crystal; symmetry; theory; result
AgInTe2; I-42d; r²SCAN with spin-orbit coupling; "r2SCAN spin splitting at the conduction band minimum 0.000 meV; single-axis spin fraction at the valence band edge in r²SCAN 50 %; VBM spin splitting (r2SCAN) 3 meV; ΔSO (r2SCAN+SOC) 0.645 eV; CBM k-linear spin-splitting strength (r2SCAN+SOC) 0.02 eV Å"
SnHg₂Se₄; I-4, No. 82; r²SCAN with spin-orbit coupling; "r2SCAN spin splitting at the conduction band minimum 0.000 meV; VBM spin splitting (r2SCAN) 0.000 meV; ΔSO (r2SCAN+SOC) 0.294 eV; r2SCAN Rashba coefficient αR at the CBM 0.01 eV Å; αR (VBM, r2SCAN) 0.09 eV Å"
ZnCuGeSi₂As₅; P1, No. 1; r²SCAN with spin-orbit coupling; "r2SCAN spin splitting at the conduction band minimum 5 meV; r2SCAN Rashba coefficient αR at the CBM 0.15 eV Å; proportion of conduction band edge spin polarization along one axis, r2SCAN meta-GGA 55 %; r2SCAN overall share of conduction-band-edge spins along a single axis 55 %; valley splitting Δv of the valence band edge at the r²SCAN level 0.000 meV"
AuGeAs; R3m, No. 160; r²SCAN with spin-orbit coupling; "r2SCAN spin splitting at the conduction band minimum 40 meV; VBM spin splitting (r2SCAN) 0.000 meV; αR (VBM, r2SCAN) 0.02 eV Å; valley splitting Δv of the valence band edge at the r²SCAN level 0.000 meV"
SnCdLi₂Te₄; I-4, No. 82; r²SCAN with spin-orbit coupling; "r2SCAN spin splitting at the conduction band minimum 7 meV; r2SCAN Rashba coefficient αR at the CBM 0.26 eV Å; proportion of conduction band edge spin polarization along one axis, r2SCAN meta-GGA 83 %; r2SCAN overall share of conduction-band-edge spins along a single axis 50 %; valley splitting Δv of the valence band edge at the r²SCAN level 0.000 meV"
half-Heusler IrZrSb; -; r²SCAN with spin-orbit coupling; "r2SCAN spin splitting at the conduction band minimum 0.000 meV; VBM spin splitting (r2SCAN) 1 meV; ΔSO (r2SCAN+SOC) 0.642 eV; r2SCAN Rashba coefficient αR at the CBM 0.03 eV Å; valley splitting Δv of the valence band edge at the r²SCAN level 0.000 meV"
Hg₂Li₂GeTe₅; P1, No. 1; r²SCAN with spin-orbit coupling; "r2SCAN spin splitting at the conduction band minimum 3 meV; r2SCAN Rashba coefficient αR at the CBM 0.30 eV Å; proportion of conduction band edge spin polarization along one axis, r2SCAN meta-GGA 79 %; r2SCAN overall share of conduction-band-edge spins along a single axis 79 %; valley splitting Δv of the valence band edge at the r²SCAN level 0.000 meV"
ZnCuTeI; I2₁2₁2₁, No. 24; r²SCAN with spin-orbit coupling; "r2SCAN spin splitting at the conduction band minimum 0.000 meV; single-axis spin fraction at the valence band edge in r²SCAN 97 %; VBM spin splitting (r2SCAN) 4 meV; ΔSO (r2SCAN+SOC) 0.418 eV; CBM k-linear spin-splitting strength (r2SCAN+SOC) 0.03 eV Å"
ordered CuGaTe₁.₅S₀.₅; C2, No. 5; r²SCAN with spin-orbit coupling; "r2SCAN spin splitting at the conduction band minimum 17 meV; r2SCAN Rashba coefficient αR at the CBM 0.81 eV Å; proportion of conduction band edge spin polarization along one axis, r2SCAN meta-GGA 71 %; r2SCAN overall share of conduction-band-edge spins along a single axis 71 %; valley splitting Δv of the valence band edge at the r²SCAN level 0.000 meV"
CuAgLu₂Te₄; Cm, No. 8; r²SCAN with spin-orbit coupling; "r2SCAN spin splitting at the conduction band minimum 2 meV; r2SCAN Rashba coefficient αR at the CBM 0.09 eV Å; proportion of conduction band edge spin polarization along one axis, r2SCAN meta-GGA 66 %; r2SCAN overall share of conduction-band-edge spins along a single axis 61 %; valley splitting Δv of the valence band edge at the r²SCAN level 0.000 meV"
Na2PbSnO3; R3; r²SCAN with spin-orbit coupling; "r2SCAN spin splitting at the conduction band minimum 690 meV; single-axis spin fraction at the valence band edge in r²SCAN 50 %; VBM spin splitting (r2SCAN) 40 meV; αR (VBM, r2SCAN) 0.69 eV Å; valley splitting Δv of the valence band edge at the r²SCAN level 0.000 meV"
SnLaNaI₃Br₃; P3, No. 143; r²SCAN with spin-orbit coupling; "r2SCAN spin splitting at the conduction band minimum 22 meV; single-axis spin fraction at the valence band edge in r²SCAN 50 %; VBM spin splitting (r2SCAN) 14 meV; αR (VBM, r2SCAN) 0.20 eV Å; valley splitting Δv of the valence band edge at the r²SCAN level 0.000 meV"